DFT results

Compound & System & Theory & Remark & Result \\
\hline
amorphous SiO$_{2}$ with 4.1 OH/nm² & bis(ethylcyclopentadienyl)ruthenium adsorbed on a full inhibitor layer of methanesulfonic acid (bound by MeSO3H + OH* → CH3SO3* + H2O; 3.4 per nm²), 1.45 nm² periodic slab, gas held at 10 Pa & transition-state theory on r2SCAN+rVV10 & not checked against measurements; one patch of a glass that a learned potential made; the slab has a lower form; with estimated vibrations & log10 θ$_{mol}$,eq (fractional, non-reactive) at 250 °C -7.7 \\
pristine W(110) & tetrakis(dimethylamido)molybdenum adsorbed on a full inhibitor layer of bis(dimethylamino)dimethylsilane (bound by SiMe2(NMe2)2 → SiC4H12N* + C2H6N*; 1.3 per nm²), less one molecule per cell,, 1.48 nm² periodic slab, gas held at 10 Pa & transition-state theory on optB88-vdW//r2SCAN+rVV10 & not checked against measurements; the inhibitors move aside, over an unknown barrier; with estimated vibrations & log10 θ$_{mol}$,eq (fractional, non-reactive) at 250 °C 0.0 \\
bare Ru(0001) & bis(cyclopentadienyl)dimethylhafnium adsorbed on a full inhibitor layer of pyridine (bound by pyridine → pyridine*; 2.5 per nm²), 1.57 nm² cell, gas at 10 Pa & transition-state theory on optB88-vdW//r2SCAN+rVV10 & not checked against measurements; with estimated vibrations & log10 θ$_{mol}$,eq (fractional, non-reactive) at 250 °C -6.2 \\
NH$_{2}$/NH-terminated amorphous Si$_{3}$N$_{4}$ (4.3 NH$_{2}$/nm², 4.3 NH/nm²) & MoO2Br2 adsorbed, 1.16 nm² periodic slab, gas held at 10 Pa & transition-state theory on optB88-vdW//r2SCAN+rVV10 & not checked against measurements; one patch of a glass that a learned potential made; the slab has a lower form & log10 θ$_{mol}$,eq (fractional, non-reactive) at 250 °C -0.6 \\
amorphous HfO2 with 6.7 OH per nm² & MoO2Cl2 adsorbed on a full inhibitor layer of acetic acid (bound by AcOH + OH* → C2H3O2* + H2O; 6.7 per nm²), 1.19 nm² cell, gas at 10 Pa & transition-state theory on rev-vdW-DF2//r2SCAN+rVV10 & not checked against measurements; one patch of a glass that a learned potential made; with estimated vibrations & log10 θ$_{mol}$,eq (fractional, non-reactive) at 400 °C -7.3 \\
bare Cu(111) & (cyclopentadienyl)tris(dimethylamido)hafnium adsorbed on a full inhibitor layer of diethyl sulfide (bound by Et2S → C4H9S* + ½ H2; 2.7 per nm²), 1.48 nm² cell, gas at 10 Pa & transition-state theory on r2SCAN+rVV10 & not checked against measurements; with estimated vibrations & log10 θ$_{mol}$,eq (fractional, non-reactive) at 250 °C -9.0 \\